First-principles data

| formula | system | functional | remark | result |
|---|---|---|---|---|
| clean Ru(0001) | reaction C6H9* + H2O → hexyne + OH* at a full inhibitor layer of 3-hexyne (bound by hexyne → C6H9* + ½ H2; 3.2 per nm²), 1.57 nm² slab cell, gas phase at 10 Pa | transition-state theory on optB88-vdW//r2SCAN+rVV10 | r2SCAN+rVV10 missed its lab check on layers' densities and losses; a higher saddle may lie on the way; the loss may only thin the layer | log10 of the net rate per site in s⁻¹, ignoring competing reactions (150 °C) -14.5; log10 of the net rate per site in s⁻¹, ignoring competing reactions (250 °C) -10.3; log10 of the net rate per site in s⁻¹, ignoring competing reactions (350 °C) -7.4; log10 of the net rate per site in s⁻¹, ignoring competing reactions (450 °C) -5.3 |
| clean W(110) | reaction Hf(NMe2)4 → C8H23HfN4* + H* (by C-H scission; Hf(NMe2)4 = tetrakis(dimethylamido)hafnium) at a full inhibitor layer of 3-hexyne (bound by hexyne → C6H9* + ½ H2; 3.4 per nm²), 1.48 nm² slab cell, gas phase at 10 Pa | transition-state theory on optB88-vdW//r2SCAN+rVV10 | not checked against measurements; a product has no bond to the surface, and might desorb; an unconfirmed saddle; assumes that the H is carried off; with estimated vibrations | log10 of the net rate per site in s⁻¹, ignoring competing reactions (150 °C) -16.0; log10 of the net rate per site in s⁻¹, ignoring competing reactions (250 °C) -14.2; log10 of the net rate per site in s⁻¹, ignoring competing reactions (350 °C) -13.0 |
| m-ZrO$_2$($\bar{1}$11) hydroxylated with 4.5 bridging OH nm⁻² | reaction MoCl5 → MoCl4* + Cl* at a full inhibitor layer of butanethiol (bound by BuSH + OH* → C4H9S* + H2O; 3.0 per nm²), less one molecule per cell,, 1.33 nm² slab cell, gas phase at 10 Pa | transition-state theory on r2SCAN+rVV10 | not checked against measurements; from a constrained structure, not a true saddle; the product can fall back, so it assumes a further step that takes 1 s; the true top may be higher; with estimated vibrations | log10 of the net rate per site in s⁻¹, ignoring competing reactions (250 °C) -0.9; log10 of the net rate per site in s⁻¹, ignoring competing reactions (400 °C) -0.7; log10 of the net rate per site in s⁻¹, ignoring competing reactions (550 °C) -1.2 |
| amorphous HfO$_2$ with 6.7 OH/nm² | reaction [C2H3O2]* + Ru(tmm)(CO)3 → [C2H3O2]Ru(tmm)(CO)2* + CO (Ru(tmm)(CO)3 = tricarbonyl(trimethylenemethane)ruthenium) at a full inhibitor layer of acetic acid (bound by AcOH + OH* → C2H3O2* + H2O; 6.7 per nm²), 1.19 nm² slab cell, gas phase at 10 Pa | transition-state theory on HSE06-D3(BJ)//r2SCAN+rVV10 | not checked against measurements; an unconfirmed saddle; one patch of a glass that a learned potential made; with estimated vibrations | log10 of the net rate per site in s⁻¹, ignoring competing reactions (150 °C) -17.0; log10 of the net rate per site in s⁻¹, ignoring competing reactions (250 °C) -13.8; log10 of the net rate per site in s⁻¹, ignoring competing reactions (350 °C) -11.6 |